TiPt2Cd (213) surface (I4/mmm, No. 139) by r2SCAN => WF 4.15 eV
Cs2Mo3O10 (C2/c, No. 15), neutral O vacancy (V_O) by r2SCAN => M_tot(with vacancy) − M_tot(pristine) 0.00 Bohr magnetons
NiPtSi (Pnma), (110) surface, no spin by r2SCAN => surface energy σ 1.75 J/m^2
YTiSi (001) surface (P4/nmm, No. 129) by r2SCAN => WF 2.81 eV
Na3W4O12 (Im-3, No. 204) by r2SCAN => theoretical energy band gap 0.00 eV
KNaIr4Zn2Si4 (Pmma, No. 51) by r2SCAN+rVV10 => average volume per atom 18.1 Å³/atom
ordered MoTe1.5Se0.5 (P-6m2, No. 187) by the study of doping limits (r2SCAN+rVV10, against HSE06's band edges) => p-type Fermi-level pinning energy above the valence-band maximum -1.45 eV, E_CBM − E_pin for n-type doping -1.69 eV
Ba2BiRuO6 (P63/mmc) by HSE06 => theoretical direct band gap 0.87 eV